Crystal	System	Functional	Remark	Result
Si(110) with a single hydrogen atom chemisorbed on each first-layer silicon atom	etch step (*Si)(*SiH)2Si• + FNO(g) → (*Si)(*SiH)2SiF + NO(g) (the dangling bond taking F from FNO), supercell cross-section 1.25 nm²	r2SCAN+rVV10	other bonds change too	change in surface-normal dipole per cell at the TS vs. the pre-reaction surface (outward positive) -0.21 e Å; Hirshfeld atomic charge q(Si) of the reacting atom at the TS 0.13 e; Hirshfeld atomic charge q(F) of the reacting atom at the TS -0.21 e; Hirshfeld atomic charge q(N) of the reacting atom at the TS 0.08 e
Ge(111) with a single hydrogen atom chemisorbed on each first-layer germanium atom	etch step (*Ge)Ge(OH)3 + HCl(g) → *GeH + GeCl(OH)3(g) (HCl breaking the last Ge-Ge back bond), supercell cross-section 1.25 nm²	r2SCAN+rVV10	-	change in surface-normal dipole per cell at the TS vs. the pre-reaction surface (outward positive) -0.33 e Å; Hirshfeld atomic charge q(Cl) of the reacting atom at the TS -0.23 e; Hirshfeld atomic charge q(H) of the reacting atom at the TS -0.02 e; change in outward dipole moment per cell after the reaction step and removal of any gaseous product, relative to the surface before the step 0.08 e Å
α-cristobalite SiO2(101) surface with 4.9 single silanol groups/nm²	reaction O-Zr(NEtMe)3* + NH2 → O-Zr(NEtMe)2(NMeCHMe)* + NH3 (hydrogen abstraction by a radical; following O-H* + Zr(NEtMe)4 → O-Zr(NEtMe)3* + HNEtMe; the grafted Zr is bonded to one O and one OH of the surface), slab area 1.63 nm² per cell	r2SCAN+rVV10	-	change in outward dipole moment per cell from the pre-reaction to the post-reaction surface (any gaseous product removed) -0.13 e Å
fluorinated m-ZrO2(-111) with F density 18.0 nm⁻²	etch step HBr(g) → Br (on 1 Zr) + H (on 1 O), with the surface's Zr-F and Zr-F formed, and O-Zr and Zr-F parted (HBr splitting its H-Br bond, starting over Zr and O), supercell cross-section 1.33 nm²	r2SCAN+rVV10	the saddle covers only a later part of the step; the surface is metastable, as it has a lower form	change in surface-normal dipole per cell at the TS vs. the pre-reaction surface (outward positive) 0.16 e Å
(10-10) face of GaN with all outermost Ga singly NH2-terminated and all outermost N singly H-terminated	reaction NH2* + HCOOH → O2CH* + NH3 (surface group's replacement), slab area 0.99 nm² per cell	r2SCAN+rVV10	the saddle covers only a later part of the step	out-of-plane dipole moment change per cell from the starting surface to the transition state (outward positive) -0.07 e Å
(0001) surface of β-Si3N4 terminated by NH2 (6.0 nm⁻²) and NH (6.0 nm⁻²)	etch step (*N)2(*NH)ZrF + HCl(g) → (*N)2ZrClF···*NH2 (HCl adding across the Zr-N back bond (to *NH); Zr in place of the reacting Si atom; the site also has a dative bond to *NH), supercell cross-section 1.50 nm²	r2SCAN+rVV10	-	change in outward dipole moment per cell after the reaction step and removal of any gaseous product, relative to the surface before the step -0.41 e Å
hydroxylated β-Ga2O3(010) with 5.8 μ1-OH and 5.8 μ-OH per nm²	etch step *Ga + *OH + HF(g) + H2O(g) → *Ga-F + H2O(g) + H2O(g) (HF turning OH into H2O, with H2O as the proton's relay), supercell cross-section 1.37 nm²	r2SCAN+rVV10	the saddle covers only a later part of the step	change in surface-normal dipole per cell at the TS vs. the pre-reaction surface (outward positive) -0.11 e Å
Si0.5Ge0.5(100)-(2×1), with one H on each dimer atom	etch step (*Ge)2(*SiH)Ge• + SF4(g) → (*Ge)2(*SiH)GeF + SF3(g) (the dangling bond taking F from SF4), 1.22 nm² cell	r2SCAN+rVV10	a structure isn't fully relaxed; one random arrangement of the alloy	change in outward dipole moment per cell after the reaction step and removal of any gaseous product, relative to the surface before the step -0.21 e Å
bare GaAs(110)	etch step (*AsH)(*F)GaF2 → the surface without it + GaF3(g) (GaF3 leaving; once the site has reacted with 3 HF), 1.35 nm² cell	r2SCAN+rVV10	-	change in outward dipole moment per cell after the reaction step and removal of any gaseous product, relative to the surface before the step 0.60 e Å
clean (110) facet of In0.5Ga0.5As	etch step *GaF + HF(g) → *GaF-F + H (on 1 As) (HF splitting its H-F bond; once the site has reacted with 1 HF), supercell cross-section 1.46 nm²	r2SCAN+rVV10	the alloy is an ordered stand-in	change in surface-normal dipole per cell at the TS vs. the pre-reaction surface (outward positive) -0.03 e Å; change in outward dipole moment per cell from the initial surface to the adsorbed products -0.01 e Å
bixbyite-structured In2O3 (111) surface without adsorbates	etch step *In + *OH + HF(g) → *In-F + H2O(g) (HF turning OH into H2O; once the site has reacted with 1 HF), supercell cross-section 1.78 nm²	r2SCAN+rVV10	-	change in outward dipole moment per cell after the reaction step and removal of any gaseous product, relative to the surface before the step -0.26 e Å
hydroxylated monoclinic HfO2(001) surface bearing 7.6 bridging OH per nm²	reaction O-H* + (O)2SiCl2* → (O)3SiCl* + HCl (later ligand exchange; following O-H* + SiCl4 → O-SiCl3* + HCl and then O-H* + O-SiCl3* → (O)2SiCl2* + HCl; the grafted Si is bonded to three O of the surface), slab area 1.06 nm² per cell	r2SCAN+rVV10	-	change in outward dipole moment per cell from the pre-reaction to the post-reaction surface (any gaseous product removed) 0.15 e Å
clean (110) face of SnO2 in the tetragonal rutile structure	etch step *SnF2 + HF(g) → *SnF2-F + H (on 1 O) (HF splitting its H-F bond; once the site has reacted with 2 HF), supercell cross-section 1.29 nm²	r2SCAN+rVV10	sensitive to the slab's thickness	change in outward dipole moment per cell after the reaction step and removal of any gaseous product, relative to the surface before the step -0.11 e Å
otherwise clean GaP(110)	reaction AsH3(g) + CH3* → AsH2* + CH4(g) (exchange with a surface group; the molecule's H atom bonds to the surface group's C atom, and the rest of the molecule stays on the surface) at a surface Ga atom, a neighbouring P bears H, 1.25 nm² cell	r2SCAN+rVV10	-	out-of-plane dipole moment change per cell from the starting surface to the transition state (outward positive) 0.29 e Å; change in outward dipole moment per cell from the pre-reaction to the post-reaction surface (any gaseous product removed) -0.10 e Å